Simulation summary

Within r2SCAN, Au$_{3}$AgPd$_{2}$Cr$_{2}$ (Fmmm, no. 69) is found to have a calculated band gap E$_{g}$ of 0.00 eV.